When the band of the N-C stretch of CH3 bonded to N (one mode per cell) at the reacting site after the step O-HfCl3* + MeNH2 → O-HfCl2(NHMe)* + HCl (earlier: HfCl4 binds at O-H and loses Cl as HCl) on alpha-cristobalite SiO$_2$ (101) surface carrying 4.9 × 10¹⁴ single silanols/cm² (1.6 nm² cell) is calculated with r2SCAN+rVV10 (remark: the product may have lower forms), the mean length of the stretching bonds is 1.470 Å, the Cartesian force constant between the bond's two atoms (along the bond) is 19.0 eV/Å² and the share of the named motion in the band is 73 %. When the band of the symmetric Si-C stretch of CH3 bonded to Si (one mode per cell) at the reacting site after the step SiMe3Cl → SiMe3* + Cl* on bare monoclinic HfO2(-111) (1.3 nm² cell) is calculated with r2SCAN+rVV10 (remark: the product may have lower forms), the mean length of the stretching bonds is 1.864 Å and the Cartesian force constant between the bond's two atoms (along the bond) is 14.9 eV/Å².